Calculated properties

Crystal & Space group & Case & Functional & Remark & Total spin moment per cell [Bohr magnetons] & Largest atomic spin magnetic moment [Bohr magnetons] \\
\hline
zinc-blende BeSe & F-43m & neutral Li interstitial, 32-atom cell & r2SCAN & doubtful & 0.352 & 0.007 \\